Calculated properties

stannite Cu2ZnSiTe4 (I-42m, no. 121), iridium on the zinc site, 1 out of 4 by MS-PBEl -> calculated E_LUMO − E_HOMO 0.000 eV
Al2O3 (Pbcn), Ce substituting for Al, 1 in 16 by optB88-vdW+U+SOC -> calculated E_LUMO − E_HOMO 3.112 eV
MgZn2WO6 (magnesium zinc tungsten oxide) (R3, no. 146), neutral tungsten-site vacancy, 40 atoms per supercell by HSE06 -> calculated E_LUMO − E_HOMO 1.796 eV, total spin moment per cell 6 Bohr magnetons, max. atomic spin moment m_s 0.834 Bohr magnetons
La2SiO5 (P21/c), Fe substituting for Si, 1 in 4 by HSE06 -> calculated E_LUMO − E_HOMO 2.679 eV, total spin moment per cell 4 Bohr magnetons, max. atomic spin moment m_s 3.055 Bohr magnetons
Ga4Al4As7Sb (Cm, no. 8), neutral arsenic-site vacancy (site 7 of 7), 32 atoms per supercell by HSE06 -> calculated E_LUMO − E_HOMO 0.000 eV
Au2ZnAt4 (P-42m, no. 111), mercury on the gold site, 1 out of 8 by HSE06 -> calculated E_LUMO − E_HOMO 0.000 eV
LaCoC2 (lanthanum cobalt carbide) (P41, no. 76), rhodium on the cobalt site, 12.5% Rh substitution by PBEsol -> calculated E_LUMO − E_HOMO 0.000 eV
Cs2AgF5 (P4/mmm), neutral F vacancy (5-fold site), 32-atom cell by HISS -> calculated E_LUMO − E_HOMO 2.430 eV, total spin moment per cell 1 Bohr magnetons, max. atomic spin moment m_s 0.671 Bohr magnetons